{"compound": "La2PdPtSn4", "space_group": "No. 6", "method": "DFT (r2SCAN)", "absorption of a small sphere in water (400 to 700 nm) [μm²/μm³]": 15, "absorption of a small sphere in water (700 to 1350 nm) [μm²/μm³]": 6.5}
{"compound": "LaRhSi2", "space_group": "R-3m", "method": "DFT (r2SCAN)", "mean interband ε2 from 800 to 2500 nm": 29}